First-principles data

Q: What does PBE+D3(BJ) give for MgGeN2 (space group P3m1) (+1% biaxial strain in the (0001) plane)?
A: The volume is 12.2 Å³ per atom.